{"formula": "Hg2AsCl", "sg": "P3m1", "case": "on the lattice of Cd2AsCl", "xc": "PBE", "average distance from each atom to its closest neighbor [Å]": 2.650, "first-shell ⟨d⟩ at the Hg site [Å]": 2.714}
{"formula": "ordered LiBa0.5Sr0.5H3", "sg": "P4/mmm", "xc": "PBE+D3", "effective mass of electrons [mₑ]": 0.38}